We ran r²SCAN on amorphous silicon boron oxynitride (Si0.81B0.19O0.455N0.967) (remark: a learned potential made the glass) and found that its static relative permittivity is 6.87.
We ran r²SCAN on a-Hf0.68La0.16Sr0.16Ox (remark: a learned potential made the glass) and found that its static relative permittivity is 17.1.
When amorphous Si55C24H21 at 2.424 g/cm³ is calculated with r²SCAN (remark: a learned potential made the glass), the static relative permittivity is 11.2.
We ran r²SCAN on amorphous Al45Ti29Hf17Zr9 oxide (remark: a learned potential made the glass) and found that its static relative permittivity is 15.3.